Computed values

Task: estimate the r2SCAN molecular dynamics result for the recoil ejection of CuBr from the surface of Br-modified Cu(111) (6.1 Br nm⁻² added to the bare surface) (CuBr kicked as a unit along the outward surface normal, shared ligands included, bound by 9 Cu-Cu and 2 Br-Cu bonds, Cu 2.03 Å below the topmost atom, 0.66 nm² supercell, T = 0 K, one 6.232 eV recoil trajectory).
Answer: maximum displacement magnitude among slab atoms when the CuBr has just cleared the surface 2.35 Å